DFT results

Crystal & Theory & Remark & Substitutional F energy relative to the most stable F site there [eV] & Relative energy of interstitial F, referenced to the most stable F state there [eV] \\
\hline
F diffusion along the Σ9 (114)[1-10] symmetric tilt grain boundary in bcc Mo & RPBE & the same calculation in r2SCAN missed its lab check & 0.80 & 0.00 \\